Simulation summary

With DFT-HSE06, we obtain for CuGaOS (space group P4/nmm) a theoretical Eg^dir of 0.48 eV and a theoretical band gap including spin-orbit coupling of 0.40 eV.
With DFT-r2SCAN, we obtain for GaThZn₃ (space group I4mm, #107) a heat of formation of -0.45 eV atom⁻¹.
With r²SCAN+rVV10, we obtain for GeNiSb (space group Pbca, #61) a shear modulus of 70 GPa and a Young's modulus of 173 GPa.
With DFT-r2SCAN, we obtain for ordered Mg₀.₉₃₇₅Cd₀.₀₆₂₅ (space group P-6m2, #187) a V/N of 22.3 Å³ per atom.
Calculations on InPd₇ (space group I4/mmm, #139) with DFT-r2SCAN yield a V/N of 15.4 Å³ per atom.
With DFT-HSE06, we obtain for Rb2Ca2O3 (space group P21/c) a theoretical VBM–CBM gap of 3.85 eV.
With r²SCAN+rVV10, we obtain for Li2BaBi2 (space group I4/mmm) a shear modulus of 22 GPa and a Young's modulus of 53 GPa.
As measured, CaTe (Fm-3m) has a formation enthalpy of -65 kcal/mol (NaCl type, 298 K). Calculations on rock-salt CaTe with r²SCAN+rVV10 yield a heat of formation of -1.93 eV atom⁻¹.
Calculations on 211 MAX phase AlCTa₂ with DFT-r2SCAN (remark: +1.05 eV on another face) yield an E_ads(H) − E_ads(OH) (r²SCAN) of 0.75 eV.
Experimentally, BrHoS (Pmmn) has a density of 5.28 g/cm³ (FeOCl type, X-ray density). Calculations on BrHoS (space group Pmmn, #59) with optB86b-vdW yield a D_calc of 5.37 g/cm3 and a ΔE vs. competing phases of 5 meV per atom.
Calculations on monoclinic ZrO2 (space group P21/c) with derived from HSE06, and from the study of self-trapping (r²SCAN, with the carrier's self-interaction removed), with any spin-orbit correction yield a theoretical band gap (including any spin-orbit correction) minus the self-trapped electron level depth of 4.53 eV.
With DFT-r2SCAN, we obtain for HfPd₇Sb₁₆Sm₈ (space group I-4m2, #119) a V/N of 24.5 Å³ per atom.